[DFT-PBEsol] (110) tantalum monophosphide surface [I41md, no. 109], 4.7 Å thick: specific surface energy = 2.33 J/m²